Computed values

DD-PBE0 on HSE06 geometries predicts that C on O's site next to interstitial H in bixbyite In2O3 (space group Ia-3) (charge 0, spin 1/2, about C1 symmetry, nucleus: In with 5 O at 2.14 to 2.26 Å and 1 C at 2.20 Å, 2.2 Å from the atom with the most spin) (remark: this charge is never the stable one; the isotropic part lacks core polarization) has an isotropic part of the ¹¹⁵In hyperfine interaction of -49.9 MHz and an axial hyperfine parameter b for indium-115 (with A∥ = a + 2b) of 13.8 MHz.